Computed values

Calculations on C$_{15}$H$_{21}$BrO (P2$_{1}$) with r2SCAN+rVV10 yield an EFG V$_{zz}$ (O) of -17.9 ×10²¹ V/m², an EFG asymmetry parameter η at the O site of 0.31, a modulus of the oxygen nuclear quadrupole coupling e²Qq/h of 11.1 MHz, a highest zero-field quadrupole resonance frequency of the O nuclei of 3.26 MHz, an EFG V$_{zz}$ (Br) of 66.2 ×10²¹ V/m² and an EFG asymmetry parameter η at the Br site of 0.01.
Calculations on Cu$_{2}$Si (Immm) with DFT-r2SCAN yield an EFG V$_{zz}$ (Cu) of -1.25 ×10²¹ V/m², an EFG asymmetry parameter η at the Cu site of 0.02, a modulus of the copper nuclear quadrupole coupling e²Qq/h of 6.65 MHz, a highest zero-field quadrupole resonance frequency of the Cu nuclei of 3.32 MHz, an EFG V$_{zz}$ (Si) of 2.63 ×10²¹ V/m² and an EFG asymmetry parameter η at the Si site of 0.87.